DFT results

HISS run on an As vacancy with added N near the interface of Al2O3 on cation-terminated In0.5Ga0.5As(001), 2.0 Å into the In0.5Ga0.5As from interface 1, the upper cation-terminated (001) face of In0.5Ga0.5As against Al2O3 (remark: one site in one model; shallow levels aren't counted) finished: q (E_VBM ≤ EF ≤ E_CBM, In0.5Ga0.5As) = 0.00 e
HSE06 run on In vacancy in the interfacial region of pseudomorphic In0.5Ga0.5As on InP(001), 0.8 Å from interface 1 on the InP side, at a site with 2 As and 2 P nearest neighbours (remark: one site in one model; shallow levels aren't counted; the defect moves or rebonds away from this site) finished: q (E_VBM ≤ EF ≤ E_CBM, In0.5Ga0.5As) = 1 e